DFT results

Calculations on wolframite-type WNiO4 (ε_biax = -2% in the (001) plane) with HSE06 (remark: not the ground state) yield a longest W bond length in the first coordination shell of 2.091 Å and a strain perpendicular to the (001) plane of 1.542 %.